DFT results

[AM05] Fe3Al2Si3 (space group P-1, triclinic), tantalum replacing iron (12-fold site), 1 in 12: net spin magnetisation per cell = 0.999 μ_B, maximum atom-resolved spin moment = 0.435 μ_B
[r2SCAN+rVV10] Ni5O8 (space group C2/m, monoclinic), neutral nickel vacancy (site 3 of 3), 26-atom cell (remark: not the ground state): net spin magnetisation per cell = 4 μ_B, maximum atom-resolved spin moment = 1.459 μ_B
[PBEsol] NaSrBO3 (space group P21/c), neutral B vacancy, 48-atom cell: net spin magnetisation per cell = 3 μ_B, maximum atom-resolved spin moment = 0.917 μ_B
[vdW-DF2] GaS (space group R-3m, rhombohedral), cobalt replacing sulfur, 1 in 14: net spin magnetisation per cell = 1 μ_B, maximum atom-resolved spin moment = 1.211 μ_B
[BEEF-vdW] ZnHfN2 (space group I-42d, tetragonal), neutral zinc-on-hafnium antisite defect, 32-atom cell: net spin magnetisation per cell = 1.997 μ_B, maximum atom-resolved spin moment = 0.225 μ_B
[r²SCAN] Co7Ge2Si2 (space group P-6m2, hexagonal), neutral germanium self-interstitial, 33-atom cell (remark: doubtful): net spin magnetisation per cell = 17.12 μ_B
[PBEsol] RbSr2O6I (space group R-3), S substituting for I, 1 in 4: net spin magnetisation per cell = 1 μ_B, maximum atom-resolved spin moment = 0.147 μ_B
[rev-vdW-DF2] WMoO6 (space group Pm, monoclinic), nitrogen replacing oxygen (site 1 of 6), 1 in 24 (remark: doubtful): net spin magnetisation per cell = 1 μ_B, maximum atom-resolved spin moment = 0.498 μ_B
[PBEsol] KH2N (space group P21212), neutral H vacancy, 32-atom cell: net spin magnetisation per cell = 1 μ_B
[LDA] N-phase NaNbO3, cadmium replacing sodium, 1 in 8 (remark: doubtful): net spin magnetisation per cell = 0.006 μ_B, maximum atom-resolved spin moment = 0.001 μ_B
[LDA] MgZn2Te3 (space group Cmc21), neutral Mg vacancy, 24-atom cell (remark: doubtful): net spin magnetisation per cell = 0.307 μ_B, maximum atom-resolved spin moment = 0.141 μ_B
[r2SCAN+D3(BJ)] TaV3O10 (space group P-4m2, tetragonal), nitrogen replacing oxygen (next to 1 V), 5% N: net spin magnetisation per cell = 1 μ_B, maximum atom-resolved spin moment = 0.552 μ_B
[PBEsol+SOC] zincblende ZnS, chromium replacing zinc, 1 in 16: net spin magnetisation per cell = 4 μ_B, maximum atom-resolved spin moment = 3.449 μ_B, maximum on-site orbital magnetic moment (absolute value) = 0.114 μ_B
[r²SCAN] Al2Te2ClBr (space group Cm, monoclinic), neutral chlorine vacancy, 36-atom cell: net spin magnetisation per cell = 1 μ_B, maximum atom-resolved spin moment = 0.197 μ_B
[PBEsol] beta-Sr2SiO4, indium replacing silicon, 1 in 4: net spin magnetisation per cell = 0.999 μ_B, maximum atom-resolved spin moment = 0.406 μ_B
[r²SCAN] NaLiY2F8 (space group Cmcm), neutral F vacancy (next to 2 Y), 24-atom cell: net spin magnetisation per cell = 1 μ_B, maximum atom-resolved spin moment = 0.074 μ_B
[r²SCAN] TaNbO5 (space group Cc), Re substituting for Ta, 1 in 4: net spin magnetisation per cell = 2 μ_B
[PBEsol] Sr-hardystonite (Sr2ZnSi2O7), boron replacing silicon, 1 in 8: net spin magnetisation per cell = 1 μ_B, maximum atom-resolved spin moment = 0.309 μ_B
[r²SCAN] cubic perovskite KVF3, neutral vanadium vacancy, 40-atom cell (remark: not the ground state): net spin magnetisation per cell = 19 μ_B, maximum atom-resolved spin moment = 2.307 μ_B
[r2SCAN+D3(BJ)-ATM] BGO (Bi4Ge3O12), silicon replacing bismuth, 1 in 8: net spin magnetisation per cell = 1 μ_B, maximum atom-resolved spin moment = 0.167 μ_B
[r2SCAN+rVV10] Cd4Al6O12Te (space group I-43m, cubic), neutral cadmium vacancy, 46-atom cell: net spin magnetisation per cell = 2 μ_B, maximum atom-resolved spin moment = 0.556 μ_B
[r2SCAN+SOC] InN (space group F-43m, cubic), nickel replacing indium, 12.5% Ni: net spin magnetisation per cell = 2.994 μ_B, maximum atom-resolved spin moment = 1.776 μ_B, maximum on-site orbital magnetic moment (absolute value) = 0.098 μ_B
[r2SCAN+rVV10] Y4OsBr4 (space group C2/c), Re substituting for Os, 1 in 4 (remark: doubtful): net spin magnetisation per cell = 0.334 μ_B, maximum atom-resolved spin moment = 0.015 μ_B
[PBEsol] Zn2MnPN4 (space group Fmm2, orthorhombic), silicon replacing phosphorus, 1 in 4 (remark: doubtful): net spin magnetisation per cell = 0.263 μ_B, maximum atom-resolved spin moment = 3.168 μ_B
[rVV10] NiRe2O8 (space group P-3m1, trigonal), neutral nickel-on-rhenium antisite defect, 33-atom cell: net spin magnetisation per cell = 7 μ_B, maximum atom-resolved spin moment = 1.505 μ_B
[SOGGA] Rb2CuVS4 (space group Fddd, orthorhombic), tin replacing vanadium, 1 in 4: net spin magnetisation per cell = 0.960 μ_B, maximum atom-resolved spin moment = 0.146 μ_B
[PBEsol] InGaZnO4 (space group R3m), W substituting for Ga, 1 in 4 (remark: doubtful: the moment doesn't fit the electron count, so bands are partly filled on this k-mesh): net spin magnetisation per cell = 1.889 μ_B, maximum atom-resolved spin moment = 0.850 μ_B
[BEEF-vdW] RbCd4P2As (space group R-3m, rhombohedral), neutral phosphorus vacancy, 32-atom cell (remark: doubtful): net spin magnetisation per cell = 0.335 μ_B, maximum atom-resolved spin moment = 0.018 μ_B
[rVV10] ε-MoO3, indium replacing molybdenum, 1 in 8: net spin magnetisation per cell = 3 μ_B, maximum atom-resolved spin moment = 1.334 μ_B
[PBEsol] antifluorite Mg2Ge (space group Fm-3m), Re substituting for Mg, 1 in 16 (remark: doubtful: the moment doesn't fit the electron count, so bands are partly filled on this k-mesh): net spin magnetisation per cell = 1.389 μ_B, maximum atom-resolved spin moment = 0.766 μ_B
[r2SCAN+D3(BJ)-ATM] MgTiF6 (space group Fm-3m), Au substituting for Mg, 1 in 8: net spin magnetisation per cell = 1 μ_B, maximum atom-resolved spin moment = 0.658 μ_B
[PBEsol] ScAg2GaS4 (space group I-4, tetragonal), lead replacing gallium, 1 in 5: net spin magnetisation per cell = 0.995 μ_B, maximum atom-resolved spin moment = 0.113 μ_B